First-principles data

When an O atom (in CH3O3S; bonded to S; one of 2 alike) of reacted MeSO3H (split into CH3O3S (on Si) and H (on O)) on dried a-SiO2 with strained, exposed Si atoms and 1.4 free OH groups per nm² (surface coverage 0.69 nm⁻²) is calculated with PBEsol ΔSCF on r2SCAN+rVV10 geometries (remark: its lab check passed, but had no case like this; one small patch, and a learned potential made the glass; the surface is metastable, as it has a lower form; other products may be lower), the BE(O 1s) relative to E_vac of the surface prior to adsorption (single-line experimental calibration) is 538.33 eV and the O 1s core-level shift with respect to the substrate line is 0.15 eV.